With BEEF-vdW, we obtain for HgFeCd2Te4 [#25] a net spin moment of 0.00 Bohr magnetons per atom.
Calculations on Pd6Fe2V [#69] (uniaxial strain ∥ [001]: -3%) with BEEF-vdW (remark: doubtful) yield a net spin moment of 0.57 Bohr magnetons per atom.
Calculations on HgCo2RhSc4 [#166] with r2SCAN+rVV10 yield a net spin moment of 0.26 Bohr magnetons per atom.
With r2SCAN+rVV10, we obtain for NiIrPt [#156] a net spin moment of 0.58 Bohr magnetons per atom.
Calculations on MnSrSO6 [#149] with TM yield a net spin moment of 0.33 Bohr magnetons per atom.
Calculations on SnCo2Mn4Si [#115] with r2SCAN yield a net spin moment of 1.74 Bohr magnetons per atom.
With N12, we obtain for V3Ca2O8 [#12] (under biaxial strain of +1.5% in the (001) plane) a net spin moment of 0.23 Bohr magnetons per atom.
Calculations on CrMgRbI6 [#149] with LDA yield a net spin moment of 0.33 Bohr magnetons per atom.
Calculations on NbCo4Al3 [I4/mmm] (-1% biaxial strain in the (001) plane) with PBEsol yield a net spin moment of 0.25 Bohr magnetons per atom.
Calculations on MnCo7 [P-6m2] with r2SCAN yield a net spin moment of 2.00 Bohr magnetons per atom.
Calculations on Fe3LiC [#221] with r2SCAN yield a net spin moment of 1.56 Bohr magnetons per atom.
Calculations on AlCo2Si [#225] (ferromagnetic) with rVV10 yield a net spin moment of 0.29 Bohr magnetons per atom.
Calculations on Pb5CoGd [#123] (under biaxial strain of +1% in the (001) plane) with HSE06 yield a net spin moment of 1.28 Bohr magnetons per atom.
With AM05, we obtain for GaAlMn2Ge2 [#74] (AFM, alternating (110) planes) a net spin moment of 0.00 Bohr magnetons per atom.
Calculations on NdPd2Sn2 [I4/mmm] (-3% uniaxial strain along [100]) with HSE06 yield a net spin moment of 0.63 Bohr magnetons per atom.
With HSE06, we obtain for CoIr3 [#139] (uniaxial strain ∥ [001]: -2%) a net spin moment of 0.68 Bohr magnetons per atom.
With r2SCAN+rVV10, we obtain for Cu2MgCl6 [#12] a net spin moment of 0.22 Bohr magnetons per atom.
With rev-vdW-DF2, we obtain for nickel hexathiohypodiphosphate [#12] a net spin moment of 0.00 Bohr magnetons per atom.
With r2SCAN, we obtain for CoIr9Ru2 [#123] (remark: doubtful) a net spin moment of 0.19 Bohr magnetons per atom.
With optB86b-vdW, we obtain for ReSnS4 [#12] (pressure: 4 GPa) a net spin moment of 0.00 Bohr magnetons per atom.
With r2SCAN, we obtain for Ru2TaZrBa4O12 [#166] (under biaxial strain of +1% in the (0001) plane) a net spin moment of 0.15 Bohr magnetons per atom.
Calculations on TaCoIrNi [Pmmm] with PBEsol yield a net spin moment of 0.16 Bohr magnetons per atom.
Calculations on LiNi3 [#139] with LDA yield a net spin moment of 0.33 Bohr magnetons per atom.
With OFR2, we obtain for Al5Ir4Mn [#123] a net spin moment of 0.13 Bohr magnetons per atom.
With PBEsol, we obtain for rock-salt cobaltous oxide [#225] (under biaxial strain of -0.8% in the (110) plane) (remark: not the ground state; doubtful) a net spin moment of 1.34 Bohr magnetons per atom.
With HSE06+D3(BJ), we obtain for MoWV2S8 [#44] a net spin moment of 0.17 Bohr magnetons per atom.
With r2SCAN, we obtain for NiIr2Cr [#119] a net spin moment of 0.00 Bohr magnetons per atom.
Calculations on HfZrCr6N8 [Fmmm] (on the lattice of HfZrTi6N8) with r2SCAN yield a net spin moment of 1.09 Bohr magnetons per atom.
With SCAN+rVV10, we obtain for In4MnMgSe8 [#160] (remark: not the ground state) a net spin moment of 0.36 Bohr magnetons per atom.
Calculations on Mn2AlZn [P4/mmm] with LDA yield a net spin moment of 1.07 Bohr magnetons per atom.
With r2SCAN, we obtain for Mn2Ta2CSi2 [I4/mmm] a net spin moment of 0.43 Bohr magnetons per atom.
With LDA, we obtain for Hf4FeZn3 [P4/mmm] (spins ferromagnetic) a net spin moment of 0.06 Bohr magnetons per atom.